DFT results

Task: estimate the ωB97X-D3(BJ) result for gaseous CuCl(thf) (name: chloro(tetrahydrofuran)copper).
Answer: zero-point energy 3.292 eV

Task: estimate the ωB97X-D3(BJ) result for gaseous SiMe2Cl⁺ (singlet, cation of: chlorodimethylsilicon).
Answer: zero-point energy 2.046 eV

Task: estimate the ωB97X-D3(BJ) result for gaseous SiCl3Br⁻ (doublet, anion of: bromotrichlorosilane).
Answer: zero-point energy 0.141 eV, lowest harmonic wavenumber 86 cm-1 and highest harmonic wavenumber 501 cm-1

Task: estimate the ωB97X-D3(BJ) result for gaseous WS3⁺ (doublet, cation of: tungsten trisulfide).
Answer: zero-point energy 0.109 eV

Task: estimate the ωB97X-D3(BJ) result for gaseous MoFCl⁺ (quartet, cation of: chlorofluoromolybdenum).
Answer: zero-point energy 0.087 eV

Task: estimate the ωB97X-D3(BJ) result for gaseous GaClI⁺ (singlet, cation of: chloroiodogallium).
Answer: zero-point energy 0.063 eV

Q: What does ωB97X-D3(BJ) give for gaseous GeOCl (name: chlorooxogermanium)?
A: The zero-point energy is 0.086 eV.

Task: estimate the ωB97X-D3(BJ) result for gaseous Cu(OEt)⁺ (doublet, cation of: ethoxocopper).
Answer: zero-point energy 1.829 eV